First-principles data

When a Ga atom (neighbours O at 1.89, 1.92, 1.95, 2.00 and 2.11 Å; nearest metal Zn at 2.81 Å; 4.25 Å from the defect) at interstitial H (charge 0; as H on metal; nearest metals Zn at 1.7 Å, Zn at 1.9 Å, Zn at 2.7 Å, In at 3.0 Å and Zn at 3.1 Å) in amorphous In-Ga-Zn oxide (In:Ga:Zn = 3:1:2) is calculated with HSE06 on r²SCAN geometries (remark: a learned potential made the glass; the structure isn't a minimum in HSE06; this method's Ga and In couplings were 30 to 70% too small in two measured radicals; the isotropic part lacks core polarization; this form is never the stable one in HSE06), the ⁶⁹Ga isotropic hyperfine coupling constant is 24.7 MHz, the ⁶⁹Ga hyperfine tensor principal component with the smallest absolute value is 21.4 MHz, the gallium-69 principal hyperfine parameter A of intermediate magnitude is 22.2 MHz and the principal ⁶⁹Ga hyperfine coupling constant of largest magnitude is 30.5 MHz. When a Ga atom (neighbours O at 1.83, 1.86, 1.87 and 1.97 Å; nearest metal Zn at 2.99 Å; 4.58 Å from the defect) at an O vacancy (charge +1; the missing O was bonded to 1 Ga and 2 Zn; nearest metals Ga at 1.8 Å, Zn at 1.8 Å, Zn at 1.8 Å, Zn at 3.1 Å and Zn at 3.4 Å) in non-crystalline Ga-Zn oxide of metal composition Ga:Zn = 1:5 is calculated with r2SCAN meta-GGA (remark: not checked against measurements; a learned potential made the glass; this method's Ga and In couplings were 30 to 70% too small in two measured radicals; the isotropic part lacks core polarization; this form is never the stable one in HSE06), the ⁶⁹Ga isotropic hyperfine coupling constant is 107 MHz, the ⁶⁹Ga hyperfine tensor principal component with the smallest absolute value is 103 MHz, the gallium-69 principal hyperfine parameter A of intermediate magnitude is 103 MHz and the principal ⁶⁹Ga hyperfine coupling constant of largest magnitude is 115 MHz. When a Ga atom (neighbours O at 1.87, 1.95, 1.97, 1.97, 2.11 and 2.29 Å; nearest metal Ga at 2.89 Å; 4.45 Å from the defect) at an O vacancy (charge +1; the missing O was bonded to 1 In and 1 Ga; nearest metals Ga at 1.9 Å, In at 1.9 Å, Ga at 2.7 Å, Zn at 3.0 Å and Ga at 3.6 Å) in amorphous multicomponent oxide with In, Ga and Zn cations in a mole ratio of 1:4:1 is calculated with r2SCAN meta-GGA (remark: not checked against measurements; a learned potential made the glass; this method's Ga and In couplings were 30 to 70% too small in two measured radicals; the isotropic part lacks core polarization; this form is never the stable one in HSE06), the ⁶⁹Ga isotropic hyperfine coupling constant is 42.5 MHz, the ⁶⁹Ga hyperfine tensor principal component with the smallest absolute value is 40.5 MHz, the gallium-69 principal hyperfine parameter A of intermediate magnitude is 40.6 MHz and the principal ⁶⁹Ga hyperfine coupling constant of largest magnitude is 46.4 MHz. We ran r2SCAN meta-GGA on the metal with the most spin at an O vacancy holding one H (charge 0; with one electron trapped on metals) in amorphous multicomponent oxide with In, Ga and Zn cations in a mole ratio of 1:3:2 (remark: not checked against measurements; a learned potential made the glass; this method's Ga and In couplings were 30 to 70% too small in two measured radicals; the isotropic part lacks core polarization; such forms are almost never the stable ones; some sites may ionize in a larger cell) and found that its isotropic ⁶⁹Ga hyperfine coupling (mean over 14 sites where that is Ga) is 2045 MHz, its isotropic ⁶⁹Ga hyperfine coupling (lowest of 14 sites where that is Ga) is 1061 MHz, its isotropic ⁶⁹Ga hyperfine coupling (highest of 14 sites where that is Ga) is 3599 MHz and its scatter (1σ) of the isotropic ⁶⁹Ga hyperfine coupling (over 14 sites where that is Ga) is 704 MHz. When a Ga atom (neighbours O at 1.82, 1.82, 1.84 and 1.92 Å; nearest metal In at 3.01 Å; 5.07 Å from the defect) at an O vacancy holding one H (charge 0; as H on metal; the missing O was bonded to 2 In and 2 Zn; nearest metals Zn at 1.9 Å, In at 2.0 Å, In at 2.5 Å, Zn at 2.8 Å and In at 3.5 Å) in melt-quenched amorphous InGaZnO<sub>4</sub> (quench rate 270 K/ps) is calculated with r2SCAN meta-GGA (remark: not checked against measurements; a learned potential made the glass; this method's Ga and In couplings were 30 to 70% too small in two measured radicals; the isotropic part lacks core polarization; this form is never the stable one in HSE06), the ⁶⁹Ga isotropic hyperfine coupling constant is 28.5 MHz, the ⁶⁹Ga hyperfine tensor principal component with the smallest absolute value is 26.8 MHz, the gallium-69 principal hyperfine parameter A of intermediate magnitude is 27.4 MHz and the principal ⁶⁹Ga hyperfine coupling constant of largest magnitude is 31.2 MHz. When a Ga atom (neighbours O at 1.88, 1.88, 1.96 and 2.34 Å; H at 1.55 Å; nearest metal Ga at 2.99 Å; 1.55 Å from the defect) at an O vacancy holding one H (charge 0; as H on metal; the missing O was bonded to 3 Ga; nearest metals Ga at 1.7 Å, Ga at 1.9 Å, Ga at 2.5 Å, Ga at 3.3 Å and Ga at 3.3 Å) in non-crystalline Ga<sub>2</sub>O<sub>3</sub> is calculated with HSE06 on r²SCAN geometries (remark: not checked against measurements; a learned potential made the glass; this method's Ga and In couplings were 30 to 70% too small in two measured radicals; the isotropic part lacks core polarization; this form is never the stable one in HSE06), the ⁶⁹Ga isotropic hyperfine coupling constant is 321 MHz, the ⁶⁹Ga hyperfine tensor principal component with the smallest absolute value is 307 MHz, the gallium-69 principal hyperfine parameter A of intermediate magnitude is 307 MHz and the principal ⁶⁹Ga hyperfine coupling constant of largest magnitude is 348 MHz. We ran LAK on r²SCAN geometries on a Ga atom (neighbours O at 1.81, 1.83 and 1.87 Å; nearest metal Zn at 2.77 Å; 1.87 Å from the defect) with the most spin in its sphere at an O vacancy (charge +1; the missing O was bonded to 1 In, 1 Ga and 2 Zn; nearest metals Ga at 1.9 Å, Zn at 1.9 Å, In at 2.1 Å, Zn at 2.4 Å and In at 3.3 Å) in amorphous multicomponent oxide with In, Ga and Zn cations in a mole ratio of 1:1:2 (remark: not checked against measurements; a learned potential made the glass; it may ionize in a larger cell; the isotropic part lacks core polarization; this form is never the stable one in HSE06) and found that its ⁶⁹Ga isotropic hyperfine coupling constant is 1036 MHz, its ⁶⁹Ga hyperfine tensor principal component with the smallest absolute value is 976 MHz, its gallium-69 principal hyperfine parameter A of intermediate magnitude is 979 MHz and its principal ⁶⁹Ga hyperfine coupling constant of largest magnitude is 1153 MHz. When a Ga atom (neighbours O at 1.82, 1.83, 1.84 and 1.87 Å; nearest metal Ga at 3.08 Å; 4.81 Å from the defect) at an O vacancy (charge +1; the missing O was bonded to 2 Ga and 1 Zn; nearest metals Ga at 1.8 Å, Zn at 2.0 Å, Ga at 2.7 Å, Ga at 3.2 Å and Ga at 3.7 Å) in non-crystalline Ga-Zn oxide of metal composition Ga:Zn = 5:1 is calculated with LAK on r²SCAN geometries (remark: not checked against measurements; a learned potential made the glass; the isotropic part lacks core polarization; this form is never the stable one in HSE06), the ⁶⁹Ga isotropic hyperfine coupling constant is 54.2 MHz, the ⁶⁹Ga hyperfine tensor principal component with the smallest absolute value is 52.2 MHz, the gallium-69 principal hyperfine parameter A of intermediate magnitude is 52.6 MHz and the principal ⁶⁹Ga hyperfine coupling constant of largest magnitude is 57.7 MHz. When a Ga atom (neighbours O at 1.82, 1.83, 1.90 and 1.91 Å; nearest metal Zn at 2.70 Å; 5.14 Å from the defect) at an O vacancy (charge +1; the missing O was bonded to 1 In and 2 Zn; nearest metals In at 2.0 Å, Zn at 2.5 Å, Zn at 2.9 Å, Zn at 2.9 Å and Zn at 3.0 Å) in amorphous multicomponent oxide with In, Ga and Zn cations in a mole ratio of 1:3:6 is calculated with r2SCAN meta-GGA (remark: not checked against measurements; a learned potential made the glass; it may ionize in a larger cell; this method's Ga and In couplings were 30 to 70% too small in two measured radicals; the isotropic part lacks core polarization; this form is never the stable one in HSE06), the ⁶⁹Ga isotropic hyperfine coupling constant is 52.8 MHz, the ⁶⁹Ga hyperfine tensor principal component with the smallest absolute value is 50.7 MHz, the gallium-69 principal hyperfine parameter A of intermediate magnitude is 51.2 MHz and the principal ⁶⁹Ga hyperfine coupling constant of largest magnitude is 56.7 MHz. When a Ga atom (neighbours O at 1.80, 1.82, 1.85 and 1.90 Å; nearest metal Ga at 3.00 Å; 3.07 Å from the defect) at interstitial H (charge 0; as unbonded H; nearest metals Ga at 2.2 Å, Ga at 2.9 Å, Ga at 3.0 Å, Ga at 3.1 Å and Ga at 3.1 Å) in non-crystalline In-Ga oxide of metal composition In:Ga = 1:5 is calculated with HSE06 on r²SCAN geometries (remark: a learned potential made the glass; this method's Ga and In couplings were 30 to 70% too small in two measured radicals; the isotropic part lacks core polarization; this form is never the stable one in HSE06), the ⁶⁹Ga isotropic hyperfine coupling constant is -11.3 MHz, the ⁶⁹Ga hyperfine tensor principal component with the smallest absolute value is -10.7 MHz, the gallium-69 principal hyperfine parameter A of intermediate magnitude is -11.4 MHz and the principal ⁶⁹Ga hyperfine coupling constant of largest magnitude is -11.8 MHz. We ran HSE06 on r²SCAN geometries on a Ga atom (neighbours O at 1.90, 1.94, 1.96, 1.99 and 2.09 Å; nearest metal In at 2.87 Å; 3.3 Å from the defect) at interstitial H (charge 0; as H on metal; nearest metals Zn at 1.7 Å, Ga at 2.5 Å, Ga at 2.8 Å, Ga at 2.9 Å and In at 2.9 Å) in amorphous In-Ga-Zn oxide (In:Ga:Zn = 1:2:1) (remark: a learned potential made the glass; this method's Ga and In couplings were 30 to 70% too small in two measured radicals; the isotropic part lacks core polarization; this form is never the stable one in HSE06) and found that its ⁶⁹Ga isotropic hyperfine coupling constant is -18.8 MHz, its ⁶⁹Ga hyperfine tensor principal component with the smallest absolute value is -17.8 MHz, its gallium-69 principal hyperfine parameter A of intermediate magnitude is -19.1 MHz and its principal ⁶⁹Ga hyperfine coupling constant of largest magnitude is -19.5 MHz. We ran HSE06 on r²SCAN geometries on a Ga atom (neighbours O at 1.89, 1.91, 1.92, 1.95 and 1.96 Å; nearest metal Ga at 2.93 Å; 4.8 Å from the defect) at an O vacancy (charge +1; the missing O was bonded to 1 In and 3 Ga; nearest metals Ga at 1.8 Å, Ga at 1.8 Å, Ga at 2.3 Å, In at 2.8 Å and Ga at 3.1 Å) in non-crystalline In-Ga oxide of metal composition In:Ga = 1:2 (remark: not checked against measurements; a learned potential made the glass; this method's Ga and In couplings were 30 to 70% too small in two measured radicals; the isotropic part lacks core polarization; this form is never the stable one in HSE06) and found that its ⁶⁹Ga isotropic hyperfine coupling constant is 41.8 MHz, its ⁶⁹Ga hyperfine tensor principal component with the smallest absolute value is 39.8 MHz, its gallium-69 principal hyperfine parameter A of intermediate magnitude is 40.0 MHz and its principal ⁶⁹Ga hyperfine coupling constant of largest magnitude is 45.6 MHz. When a Ga atom (neighbours O at 1.83, 1.91 and 2.01 Å; nearest metal Ga at 2.72 Å; 1.63 Å from the defect) with the most spin in its sphere at an O vacancy (charge +1; the missing O was bonded to 2 Ga and 1 Zn; nearest metals Ga at 1.6 Å, Ga at 1.8 Å, Zn at 2.5 Å, Ga at 3.0 Å and Zn at 3.3 Å) in amorphous Ga-Zn oxide (Ga:Zn = 1:1) is calculated with LAK on r²SCAN geometries (remark: not checked against measurements; a learned potential made the glass; the isotropic part lacks core polarization; this form is never the stable one in HSE06), the ⁶⁹Ga isotropic hyperfine coupling constant is 2167 MHz, the ⁶⁹Ga hyperfine tensor principal component with the smallest absolute value is 2101 MHz, the gallium-69 principal hyperfine parameter A of intermediate magnitude is 2104 MHz and the principal ⁶⁹Ga hyperfine coupling constant of largest magnitude is 2297 MHz. We ran LAK on r²SCAN geometries on a Ga atom (neighbours O at 1.78, 1.81 and 1.83 Å; nearest metal Zn at 3.01 Å; 1.86 Å from the defect) at an O vacancy (charge +1; the missing O was bonded to 3 Ga; nearest metals Ga at 1.6 Å, Ga at 1.9 Å, Ga at 2.2 Å, Zn at 3.4 Å and Ga at 3.5 Å) in non-crystalline Ga-Zn oxide of metal composition Ga:Zn = 2:1 (remark: not checked against measurements; a learned potential made the glass; the isotropic part lacks core polarization; this form is never the stable one in HSE06) and found that its ⁶⁹Ga isotropic hyperfine coupling constant is 198 MHz, its ⁶⁹Ga hyperfine tensor principal component with the smallest absolute value is 167 MHz, its gallium-69 principal hyperfine parameter A of intermediate magnitude is 167 MHz and its principal ⁶⁹Ga hyperfine coupling constant of largest magnitude is 260 MHz. We ran HSE06 on r²SCAN geometries on a Ga atom (neighbours O at 1.84, 1.86, 1.94 and 1.96 Å; nearest metal In at 2.99 Å; 2.01 Å from the defect) at an O vacancy (charge +1; the missing O was bonded to 1 In and 2 Ga; nearest metals Ga at 1.8 Å, Ga at 2.0 Å, In at 2.3 Å, Ga at 3.4 Å and Zn at 3.6 Å) in amorphous In-Ga-Zn oxide (In:Ga:Zn = 2:3:1) (remark: not checked against measurements; a learned potential made the glass; this method's Ga and In couplings were 30 to 70% too small in two measured radicals; the isotropic part lacks core polarization; this form is never the stable one in HSE06) and found that its ⁶⁹Ga isotropic hyperfine coupling constant is 187 MHz, its ⁶⁹Ga hyperfine tensor principal component with the smallest absolute value is 171 MHz, its gallium-69 principal hyperfine parameter A of intermediate magnitude is 175 MHz and its principal ⁶⁹Ga hyperfine coupling constant of largest magnitude is 216 MHz. We ran r2SCAN meta-GGA on a Ga atom (neighbours O at 1.80, 1.83 and 1.90 Å; H at 1.68 Å; nearest metal Zn at 3.16 Å; 1.68 Å from the defect) at an O vacancy holding one H (charge 0; as H on metal; the missing O was bonded to 2 In, 1 Ga and 1 Zn; nearest metals Ga at 2.0 Å, In at 2.1 Å, In at 2.2 Å, Zn at 2.4 Å and In at 3.4 Å) in amorphous multicomponent oxide with In, Ga and Zn cations in a mole ratio of 5:1:3 (remark: not checked against measurements; a learned potential made the glass; this method's Ga and In couplings were 30 to 70% too small in two measured radicals; the isotropic part lacks core polarization; this form is never the stable one in HSE06) and found that its ⁶⁹Ga isotropic hyperfine coupling constant is 98.0 MHz, its ⁶⁹Ga hyperfine tensor principal component with the smallest absolute value is 88.0 MHz, its gallium-69 principal hyperfine parameter A of intermediate magnitude is 89.0 MHz and its principal ⁶⁹Ga hyperfine coupling constant of largest magnitude is 118 MHz. When a Ga atom (neighbours O at 1.78, 1.84, 1.84 and 1.90 Å; nearest metal Zn at 2.82 Å; 3.33 Å from the defect) at interstitial H (charge 0; as H on metal; nearest metals Zn at 1.7 Å, Zn at 1.7 Å, In at 3.0 Å, Ga at 3.3 Å and Zn at 3.7 Å) in amorphous multicomponent oxide with In, Ga and Zn cations in a mole ratio of 5:1:6 is calculated with LAK on r²SCAN geometries (remark: a learned potential made the glass; the structure isn't a minimum in HSE06; the isotropic part lacks core polarization; this form is never the stable one in HSE06), the ⁶⁹Ga isotropic hyperfine coupling constant is -22.3 MHz, the ⁶⁹Ga hyperfine tensor principal component with the smallest absolute value is -21.6 MHz, the gallium-69 principal hyperfine parameter A of intermediate magnitude is -22.1 MHz and the principal ⁶⁹Ga hyperfine coupling constant of largest magnitude is -23.0 MHz. We ran HSE06 on r²SCAN geometries on a Ga atom (neighbours O at 1.83, 1.90 and 1.91 Å; nearest metal Zn at 2.86 Å; 1.88 Å from the defect) with the most spin in its sphere at an O vacancy (charge +1; the missing O was bonded to 1 In and 2 Ga; nearest metals Ga at 1.7 Å, Ga at 1.9 Å, In at 2.6 Å, Ga at 3.1 Å and Zn at 3.4 Å) in amorphous In-Ga-Zn oxide (In:Ga:Zn = 2:1:2) (remark: not checked against measurements; a learned potential made the glass; this method's Ga and In couplings were 30 to 70% too small in two measured radicals; the isotropic part lacks core polarization; this form is never the stable one in HSE06) and found that its ⁶⁹Ga isotropic hyperfine coupling constant is 1122 MHz, its ⁶⁹Ga hyperfine tensor principal component with the smallest absolute value is 1060 MHz, its gallium-69 principal hyperfine parameter A of intermediate magnitude is 1065 MHz and its principal ⁶⁹Ga hyperfine coupling constant of largest magnitude is 1240 MHz. We ran LAK on r²SCAN geometries on a Ga atom (neighbours O at 1.81, 1.83 and 1.90 Å; nearest metal Ga at 2.88 Å; 1.77 Å from the defect) with the most spin in its sphere at an O vacancy (charge +1; the missing O was bonded to 1 In and 2 Ga; nearest metals Ga at 1.8 Å, Ga at 1.9 Å, In at 2.3 Å, In at 3.5 Å and Ga at 3.6 Å) in amorphous In-Ga oxide (In:Ga = 1:1) (remark: not checked against measurements; a learned potential made the glass; the isotropic part lacks core polarization; this form is never the stable one in HSE06) and found that its ⁶⁹Ga isotropic hyperfine coupling constant is 1078 MHz, its ⁶⁹Ga hyperfine tensor principal component with the smallest absolute value is 1017 MHz, its gallium-69 principal hyperfine parameter A of intermediate magnitude is 1022 MHz and its principal ⁶⁹Ga hyperfine coupling constant of largest magnitude is 1194 MHz.